Computed values

AgHg2InSe4 in Fmm2, No. 42; LDA; theoretical VBM–CBM gap: 0.00 eV
ordered SrNiSn0.5Si1.5 in Cm, No. 8, uniaxially strained by +1.5% along [100]; HISS; theoretical VBM–CBM gap: 0.00 eV
Hf2ZrSn2Se10 in P-3m1; r2SCANh; theoretical VBM–CBM gap: 1.19 eV
Pd6Si in P4/mmm, No. 123, at 4 gigapascals; M06-SX; theoretical VBM–CBM gap: 0.00 eV
CdZn5Se2Te4 in P3m1, No. 156, fixed MgZn5Se2Te4 cell; PBEsol0; theoretical VBM–CBM gap: 1.79 eV
ordered Hf0.5Zr0.5Pt6In in I4/mmm, No. 139, (110)-plane biaxial strain: +4.5%; mBEEF; theoretical VBM–CBM gap: 0.00 eV
YPd5Al4 in P4/mmm, No. 123, uniaxially strained by -1.5% along [100]; SCAN+rVV10; theoretical VBM–CBM gap: 0.00 eV
CoNiAlSi2 in Cm, No. 8; HSE; theoretical VBM–CBM gap: 0.00 eV
ferroelectric lithium tantalate in R3c, No. 161; r2SCAN0; theoretical VBM–CBM gap: 6.41 eV [lab value: band gap = 4.7 eV]
ordered PtSnMo0.5W0.5S6 in C2, No. 5; HSE; theoretical VBM–CBM gap: 0.54 eV
Ni2Ag2Sn3 in Amm2, No. 38; LDA; theoretical VBM–CBM gap: 0.00 eV
MoCoGaC in P-6m2, No. 187; HISS; theoretical VBM–CBM gap: 0.00 eV
NbSi2O6 in P-31m, No. 162; r²SCAN; theoretical VBM–CBM gap: 0.00 eV
Pb4CdS4Te in I4/m, No. 87, uniaxially strained by +1% along [100]; TASK; theoretical VBM–CBM gap: 1.44 eV
ordered Mg0.4Hg0.6Te in I-4m2, No. 119, (001)-plane biaxial strain: +1.6%; HSE; theoretical VBM–CBM gap: 0.99 eV
AuZn in P21/m, No. 11; GGA-PBEsol; theoretical VBM–CBM gap: 0.00 eV [lab value: AuZn (CsCl type, Pm-3m): band gap = 0 eV (a metal, no gap)]
GeTiO3 in Pm-3m; TM; theoretical VBM–CBM gap: 1.99 eV
Ba2Si3O8 (dibarium trisilicate) in P21, No. 4, (001)-plane biaxial strain: +0.75%; r2SCAN+D3(BJ)-ATM; theoretical VBM–CBM gap: 5.22 eV
Ge4SiC3 in Pmm2, No. 25, at 8 gigapascals; r2SCAN+rVV10; theoretical VBM–CBM gap: 0.00 eV
BaSrHgGe in P4/nmm, No. 129; HSE; theoretical VBM–CBM gap: 0.00 eV
MoW3S7Te in P3m1; optB86b-vdW; theoretical VBM–CBM gap: 0.41 eV
YNi2Zn in Pmma, No. 51, +1.2% shear deformation between [100] and [001]; OFR2; theoretical VBM–CBM gap: 0.00 eV
SrTaNO2 in Ima2, No. 46, (001)-plane biaxial strain: -4.5%; HSE; theoretical VBM–CBM gap: 1.76 eV [lab value: unstrained SrTaNO2 (I4/mcm): band gap = 2.1 eV]
polar orthorhombic zirconium oxide, (010)-plane biaxial strain: -3%; HSE; theoretical VBM–CBM gap: 5.61 eV [lab value: unstrained ZrO2 (phase not stated): band gap = 5.6 eV (nominal reported gap)]